1. orthorhombic vanadium(V) oxide(110) surface (space group Fdd2, #43), O-terminated, with O and V beneath, from the bulk band edges: HSE06 CBM depth below vacuum 5.4 eV [experiment: V2O5 (Pmmn): electron affinity = 6.46 eV]
2. tetragonal MgCa$_3$Te$_4$(111) surface (space group P4/mmm, #123), CaTe-terminated, with MgTe beneath, from the bulk band edges: r²SCAN+rVV10 CBM depth below vacuum 2.8 eV
3. monoclinic Mn$_2$SiP$_4$O$_{14}$(100) surface (space group C2/c, #15), Mn-terminated, with O beneath, from the bulk band edges: r²SCAN+U CBM depth below vacuum 1.5 eV
4. rhombohedral GdRbSe$_2$(10-14) surface (space group R-3m, #166), Se-terminated, with RbGd beneath, from the bulk band edges: r²SCAN+rVV10 CBM depth below vacuum 2.5 eV